r²SCAN+rVV10 predicts that tetragonal BiIn in #129 has a compressive thermal stress along a per unit temperature rise in a fixed cell at room temperature of 2.0 MPa/K, a thermal pressure slope ∂P_th/∂T along b at room temperature of 2.0 MPa/K and a thermal pressure coefficient along the c axis at room temperature of 1.1 MPa/K. r2SCAN meta-GGA predicts that orthorhombic AuCs3Si4 in #59 (for T = 300 K) has an ω at 50% κ_ph accumulation (100 nm grains) of 30 cm-1 and an ω at 90% κ_ph accumulation (100 nm grains) of 94 cm-1. r²SCAN+SOC predicts that p-type transport in triclinic Bi2O9S2 in #2 (remark: The holes are so heavy that they may hop rather than move in bands, which the calculation assumes) has a maximum power factor per unit relaxation time (PF/τ) at room temperature of 1.6 ×10¹⁰ W/(m K² s), a maximum power factor per unit relaxation time (PF/τ) at 600 K of 2.5 ×10¹⁰ W/(m K² s) and a maximum power factor per unit relaxation time (PF/τ) at 900 K of 2.8 ×10¹⁰ W/(m K² s). r2SCAN meta-GGA gives triclinic H3O6P2Rb in #2 a max. phonon frequency of 2946 cm-1, a highest LO phonon frequency at Γ of 2944 cm-1, a mean phonon frequency of 710 cm-1, a Debye temp. (from avg. phonon frequency) of 1363 K, a largest phonon DOS gap of 504 cm-1 and a ZPVE of 132.1 meV per atom.